[DFT-r2SCAN] Mo–Al amorphous alloy (73 at.% Mo and 27 at.% Al) (remark: a learned potential made the glass): ρ = 8.167 g/cm^3, CN_avg = 12.7, average nearest-neighbor bond length = 2.837 angstrom, formation energy per atom = 0.0982 eV atom⁻¹
[a learned potential] a-SiScMgOx (Si:Sc:Mg = 48:30:22): ρ = 2.872 g/cm^3, atomic density = 77.88 atoms/nm³, mean coordination number (CN) of cations = 4.715
[r2SCAN+rVV10] a-Ge–As–Sb–Se (33 at.% Ge, 14 at.% As, 15 at.% Sb and 38 at.% Se) (remark: a learned potential made the glass): ρ = 4.972 g/cm^3, elastic modulus (E) = 29.5 GPa, CN_avg = 2.99, formation energy per atom = -0.0581 eV atom⁻¹
[r2SCAN+rVV10] a-Ge–As–Te (11 at.% Ge, 40 at.% As and 49 at.% Te) (remark: a learned potential made the glass): ρ = 5.266 g/cm^3, elastic modulus (E) = 20.0 GPa, CN_avg = 2.63, average nearest-neighbor bond length = 2.605 angstrom, formation energy per atom = 0.0897 eV atom⁻¹
[r2SCAN+rVV10] a-SiLaOx (Si:La = 63:37) (remark: a learned potential made the glass): ρ = 4.082 g/cm^3, elastic modulus (E) = 71.7 GPa, cation coordination number (mean) = 5.20, average nearest-neighbor bond length = 2.086 angstrom, formation energy per atom = -3.29 eV atom⁻¹
[r2SCAN+rVV10] a-Al-Sc-Zr-O-N (cation ratio Al:Sc:Zr = 88:6:6, N/(N+O) = 0.29) (remark: a learned potential made the glass): ρ = 3.341 g/cm^3, elastic modulus (E) = 170 GPa, cation coordination number (mean) = 4.51, average nearest-neighbor bond length = 1.881 angstrom, formation energy per atom = -2.67 eV atom⁻¹
[r2SCAN+rVV10] amorphous Sb21Ge7Te72 (remark: a learned potential made the glass): ρ = 5.838 g/cm^3, elastic modulus (E) = 22.4 GPa, CN_avg = 2.61, average nearest-neighbor bond length = 2.854 angstrom, formation energy per atom = 0.0393 eV atom⁻¹
[r2SCAN+rVV10] a-Si-Al-Ca-O-N (cation ratio Si:Al:Ca = 57:31:12, N/(N+O) = 0.17) (remark: a learned potential made the glass): ρ = 2.712 g/cm^3, elastic modulus (E) = 102 GPa, cation coordination number (mean) = 4.31, average nearest-neighbor bond length = 1.822 angstrom, formation energy per atom = -2.73 eV atom⁻¹
[r2SCAN+rVV10] a-Al-B-Si-O-N (cation ratio Al:B:Si = 56:37:7, N/(N+O) = 0.48) (remark: a learned potential made the glass): ρ = 2.797 g/cm^3, elastic modulus (E) = 144 GPa, cation coordination number (mean) = 3.84, average nearest-neighbor bond length = 1.719 angstrom, formation energy per atom = -2.03 eV atom⁻¹
[DFT-r2SCAN] Co–Ta–B amorphous alloy (62 at.% Co, 17 at.% Ta and 21 at.% B) (remark: a learned potential made the glass): ρ = 10.72 g/cm^3, CN_avg = 11.9, average nearest-neighbor bond length = 2.475 angstrom, formation energy per atom = -0.0591 eV atom⁻¹
[r2SCAN+rVV10] a-HfScTiOx (Hf:Sc:Ti = 69:16:15) (remark: a learned potential made the glass): ρ = 7.827 g/cm^3, elastic modulus (E) = 135 GPa, cation coordination number (mean) = 6.22, average nearest-neighbor bond length = 2.082 angstrom, formation energy per atom = -3.68 eV atom⁻¹
[DFT-r2SCAN] W–Ni–B amorphous alloy (52 at.% W, 13 at.% Ni and 35 at.% B) (remark: a learned potential made the glass): ρ = 15.00 g/cm^3, CN_avg = 11.5, average nearest-neighbor bond length = 2.559 angstrom, formation energy per atom = 0.0117 eV atom⁻¹
[a learned potential] amorphous Al50Si30Ta20 oxide: ρ = 3.703 g/cm^3, atomic density = 72.46 atoms/nm³, mean coordination number (CN) of cations = 4.403
[r2SCAN+rVV10] a-Ge–Sb–Te–S (36 at.% Ge, 17 at.% Sb, 32 at.% Te and 15 at.% S) (remark: a learned potential made the glass): ρ = 5.249 g/cm^3, elastic modulus (E) = 31.1 GPa, CN_avg = 2.94, average nearest-neighbor bond length = 2.652 angstrom, formation energy per atom = -0.00558 eV atom⁻¹
[r2SCAN+rVV10] a-Ga–Ge–Sb–Se (17 at.% Ga, 10 at.% Ge, 43 at.% Sb and 30 at.% Se) (remark: a learned potential made the glass): ρ = 5.480 g/cm^3, elastic modulus (E) = 36.4 GPa, CN_avg = 3.22, average nearest-neighbor bond length = 2.651 angstrom, formation energy per atom = -0.163 eV atom⁻¹
[r2SCAN+rVV10] amorphous Si72Al28 oxynitride with 20% N (remark: a learned potential made the glass): ρ = 2.653 g/cm^3, elastic modulus (E) = 119 GPa, cation coordination number (mean) = 4.04, average nearest-neighbor bond length = 1.695 angstrom, formation energy per atom = -2.57 eV atom⁻¹